Compound, Space group, System, Theory, Result
tetragonal zirconium silicide Zr2Si, I4/mcm, "Ga_Si, 1 in 8", GGA-PBE, DOS near E_F (about ±0.4 eV) 0.613 states/eV per atom
cubic ordered Al0.75Ga0.25Sb, P-43m, -, GGA-PBE, "maximum zone-centre phonon frequency ω_max of the modelled cell 319.2 cm^-1; E_mix (ref. GaSb and AlSb, both F-43m) 2.577 meV atom⁻¹"
B11 TiAg, P4/nmm, "(100) surface, 4.3 Å film", r²SCAN, DOS near E_F (about ±0.2 eV) 1.347 states/eV per atom
MgZnSe2, P63mc, "(10-10) surface, 3.5 Å film", GGA-PBEsol, surface energy σ 0.36 J/m2